Formula & Space group & Case & Method & Remark & Maximum zone-center phonon frequency (no LO-TO splitting) [cm^-1] \\
\hline
Mg$_{2}$Cd$_{4}$ZnSe$_{7}$ & R3m & - & PET-OMAD-S (machine-learned potential) & without LO-TO splitting & 306 \\
B$_{2}$NP & P3m1 & ε = +3% along [0001], all other strain components zero & PBEsol & without LO-TO splitting & 891 \\
Li$_{2}$MnO$_{2}$ & P$\bar{3}$m1 & - & rigid-ion Morse (force field) & without LO-TO splitting & 630 \\
Ba$_{2}$LaCu$_{2}$InO$_{7}$ & Pmm2 & - & MACE-MPA-0 (machine-learned potential) & without LO-TO splitting & 503 \\